Simulation summary

According to r2SCAN shifted to the HSE06 gap, MnIn2AlS6 [C2/c] has a refractive index at long wavelengths of 2.76, an electronic permittivity of 7.61, a refractive index at 589 nm of 3.03, a birefringence at long wavelengths of 0.261, a birefringence at 589 nm of 0.518 and an onset of direct absorption at 1 per μm of 1.36 eV.

At the r2SCAN shifted to the HSE06 gap level, CdBeS2 [Pna21] shows a refractive index at long wavelengths of 2.29, an electronic permittivity of 5.24, a refractive index at 589 nm of 2.38, a birefringence at long wavelengths of 0.049, a birefringence at 589 nm of 0.060 and a Abbe number of 20.

At the r2SCAN+U shifted to the HSE06 gap level, NaBaFe2F9 [P21/c] shows a refractive index at long wavelengths of 1.54, an electronic permittivity of 2.37, a refractive index at 589 nm of 1.55, a birefringence at long wavelengths of 0.005, a birefringence at 589 nm of 0.005 and a Abbe number of 47.

According to r2SCAN+rVV10 shifted to the HSE06 gap, ordered AgI0.5Cl0.5 [I-42d] has a refractive index at long wavelengths of 2.04, an electronic permittivity of 4.15, a refractive index at 589 nm of 2.14, a birefringence at long wavelengths of 0.035, a birefringence at 589 nm of 0.038 and an onset of direct absorption at 1 per μm of 2.56 eV.

According to r2SCAN shifted to the HSE06 gap, Ba2PN3 [P-1] has a refractive index at long wavelengths of 2.22, an electronic permittivity of 4.92, a refractive index at 589 nm of 2.32, a birefringence at long wavelengths of 0.178, a birefringence at 589 nm of 0.234 and a Abbe number of 15.

At the r2SCAN shifted to the HSE06 gap level, GdLu7O12 [I212121] shows a refractive index at long wavelengths of 1.94, an electronic permittivity of 3.75, a refractive index at 589 nm of 1.96, a birefringence at long wavelengths of 0.002, a birefringence at 589 nm of 0.002 and a Abbe number of 47.

At the r2SCAN+rVV10 shifted to the HSE06 gap level, LaCuCl4 [I41/amd] shows a refractive index at long wavelengths of 1.83, an electronic permittivity of 3.37, a refractive index at 589 nm of 1.88, a birefringence at long wavelengths of 0.003, a birefringence at 589 nm of 0.002 and a Abbe number of 27.

According to r2SCAN+rVV10 shifted to the HSE06 gap, CaAl2Se4 [P4/nbm] has a refractive index at long wavelengths of 2.35, an electronic permittivity of 5.52, a refractive index at 589 nm of 2.46, a birefringence at long wavelengths of 0.102, a birefringence at 589 nm of 0.117 and a Abbe number of 18.

At the r2SCAN shifted to the HSE06 gap level, Na2TbScSe4 [P2/m] shows a refractive index at long wavelengths of 2.42, an electronic permittivity of 5.88, a refractive index at 589 nm of 2.62, a birefringence at long wavelengths of 0.170, a birefringence at 589 nm of 0.253 and an onset of direct absorption at 1 per μm of 3.10 eV.

At the r2SCAN shifted to the HSE06 gap level, BaAcNpN4 [I4mm] shows a refractive index at long wavelengths of 2.94, an electronic permittivity of 8.62, a refractive index at 589 nm of 3.52, a birefringence at long wavelengths of 0.024, a birefringence at 589 nm of 0.396 and an onset of direct absorption at 1 per μm of 1.70 eV.

At the r2SCAN+U shifted to the HSE06 gap level, GaTiV2O6 [R3] shows a refractive index at long wavelengths of 2.69, an electronic permittivity of 7.23, a refractive index at 589 nm of 2.85, a birefringence at long wavelengths of 0.275, a birefringence at 589 nm of 0.215 and an onset of direct absorption at 1 per μm of 1.31 eV.

According to r2SCAN+U shifted to the HSE06 gap, Cs2ZnCoO4 [Fddd] has a refractive index at long wavelengths of 1.83, an electronic permittivity of 3.35, a refractive index at 589 nm of 1.91, a birefringence at long wavelengths of 0.203, a birefringence at 589 nm of 0.264 and a Abbe number of 11.

According to r2SCAN+U+rVV10 shifted to the HSE06 gap, RbNiRhBr6 [P312] has a refractive index at long wavelengths of 2.01, an electronic permittivity of 4.04, a refractive index at 589 nm of 2.12, a birefringence at long wavelengths of 0.096, a birefringence at 589 nm of 0.140 and a Abbe number of 10.

At the r2SCAN+rVV10 shifted to the HSE06 gap level, BiAuBr6 [P-1] shows a refractive index at long wavelengths of 2.42, an electronic permittivity of 5.87, a refractive index at 589 nm of 2.77, a birefringence at long wavelengths of 0.509, a birefringence at 589 nm of 0.836 and an onset of direct absorption at 1 per μm of 2.23 eV.

At the r2SCAN+rVV10 shifted to the HSE06 gap level, RbPdHBr6 [P-1] shows a refractive index at long wavelengths of 2.64, an electronic permittivity of 6.98, a refractive index at 589 nm of 3.25, a birefringence at long wavelengths of 0.625, a birefringence at 589 nm of 1.304 and an onset of direct absorption at 1 per μm of 1.49 eV.

According to r2SCAN+rVV10 shifted to the HSE06 gap, KNaTiBr6 [P312] has a refractive index at long wavelengths of 1.95, an electronic permittivity of 3.79, a refractive index at 589 nm of 2.11, a birefringence at long wavelengths of 0.017, a birefringence at 589 nm of 0.040 and a Abbe number of 5.5.